Computed values

rVV10 predicts that Cl4 La4 Se3 Te1 [Fmm2] (remark: doubtful: the cell and its end members may not have kept one structure) has a mixing enthalpy with respect to Pmmn LaSeCl and Pmmn LaTeCl of 15.87 meV atom⁻¹.